HSE06 gives LaHS2 in P21/m a shortest distance from H to its first shell of neighbours of 1.341 Å and a longest distance from H to its first shell of neighbours of 1.341 Å.